At the r²SCAN+rVV10 level, the (010) face of InSb-IV (Cmcm) (outermost layer In$_2$Sb$_2$, subsurface InSb) shows a specific surface energy of 0.44 J/m^2.

According to DFT-HSE06, N substituting for O (N$_\text{O}$) in CaMgAsO$_4$F (C2/c) (8f (0.11, 0.22, 0.62)) has a charge-state transition level (1+/0) referenced to the VBM of 1.62 eV, a charge-state transition level (1+/0) under the CBM of 4.70 eV, a charge-state transition level (0/1-) referenced to the VBM of 2.90 eV and a charge-state transition level (0/1-) under the CBM of 3.42 eV.

According to r²SCAN with HSE06 band edges, La substituting for Ca (La$_\text{Ca}$) in orthorhombic CaGeO$_3$ perovskite (in the growth limit that most favours this defect) has a defect formation energy at the valence band maximum (q = +1) of -2.81 eV and a defect formation energy at the valence band maximum (q = 0) of 1.05 eV.

At the DFT-r2SCAN level, the (010) face of ReEr$_2$B$_6$ (Pbam) (outermost layer B, subsurface ErB) shows a workfunction of 3.51 eV.

According to r²SCAN+rVV10, the (100) surface of PbC2O4·2H2O (Pnma) (ending in 2 O over 2 H, from the bulk band edges) has an E$_{vac}$ − E$_{CBM}$ of 2.70 eV.

According to DFT-HSE06, B substituting for Si adjacent to C substituting for N (B$_\text{Si}$–C$_\text{N}$) in beta-Si$_3$N$_4$ has a charge-state transition level (2+/1+) referenced to the VBM of 0.14 eV, a charge-state transition level (2+/1+) under the CBM of 5.63 eV, a charge-state transition level (1+/0) referenced to the VBM of 1.16 eV, a charge-state transition level (1+/0) under the CBM of 4.62 eV, a charge-state transition level (0/1-) referenced to the VBM of 1.68 eV and a charge-state transition level (0/1-) under the CBM of 4.09 eV.

At the r²SCAN+rVV10 level, the (10$\bar{1}$7) face of HgSbAs (R3m) (outermost layer Hg, subsurface Sb) shows a workfunction of 4.75 eV.

At the DFT-r2SCAN level, the (110) face of MoNb$_4$Sb$_4$ (I4/m) (outermost layer Sb, subsurface Nb) shows a workfunction of 4.08 eV.

At the DFT-r2SCAN level, the (103) surface of Sr2Ti2As2OF2 (I4/mmm) (ending in As over F, from the bulk band edges) shows an E$_{vac}$ − E$_{CBM}$ of 3.49 eV.

According to DFT-r2SCAN, the (101) surface of CuZn2GaS4 (I-42m) (ending in half a plane of Cu over S) has a perpendicular relaxation of the outermost copper atoms away from the slab's central plane of -0.85 Å.

According to DFT-r2SCAN, the (111) face of Ti$_4$Sr$_4$O$_{11}$ (Amm2) (outermost layer half a plane of Ti, subsurface O) has a workfunction of 2.37 eV.

According to DFT-HSE06, vanadium substituting for Si adjacent to a vacant Si site in 4H-SiC (remark: V_Si–v_Si(0) can rearrange into a lower defect; V_Si–v_Si can rearrange into a lower defect; v_Si can rearrange into a lower defect) has a pair binding energy (V$_\text{Si}^{0}$ + Va$_\text{Si}^{0}$ ⇌ (V$_\text{Si}$-Va$_\text{Si}$)$^{0}$, isolated defects minus complex) of 0.99 eV.

According to DFT-r2SCAN, the (100) face of Ga$_6$Y (P4/nbm) (outermost layer YGa$_2$, subsurface 2 Ga) has a workfunction of 4.04 eV.

According to DFT-r2SCAN, the (0001) surface of Mg5Rh2 (P63/mmc) (ending in half a plane of Mg over 3 Mg) has a specific surface energy of 0.94 J/m^2.

According to DFT-r2SCAN, the (11$\bar{2}$1) face of GaRhZr (P$\bar{6}$2m) (outermost layer Rh, subsurface Ga) has a workfunction of 4.36 eV.

At the r²SCAN+rVV10 with HSE06 band edges level, Li on Ca's site in BaCaZnP2 (Cmc21) shows a charge-state transition level (0/1-) referenced to the VBM of 0.03 eV and a charge-state transition level (0/1-) under the CBM of 1.17 eV.